[HSE06 on r²SCAN geometries] a-InGaZnO4 at a low density of 5.24 g/cm³, In atom (bonded to 6 O at 2.05 to 2.61 Å), quenched structure 8, no defects (remark: such values missed their lab check, which had only other elements; a learned potential made the glass): ¹¹⁵In NMR quadrupolar coupling parameter C_Q = -221 MHz